Calculated properties

* Li6Mg in R-3, (35-81) surface: r2SCAN meta-GGA (remark: perhaps lowered by a distortion) E_surf 0.59 J m-2